Compound  Symmetry  Method  Non-polar reference's energy above the crystal [meV/atom]
monoclinic RuPS  P2_1  DFT-r2SCAN  482